Simulation summary

Nb5O12F (#51); r2SCAN shifted to the HSE06 gap; energy at which direct absorption first reaches 1 per micrometre: 3.92 eV; calculated excess of the optical onset over the energy gap: 0.83 eV; energy at which direct absorption first reaches 10 per micrometre: 4.07 eV; linear absorption coefficient (direct transitions, 589 nm): 0.00 per μm; photovoltaic efficiency limit of a 0.5 μm film from direct optical transitions: 0.1 %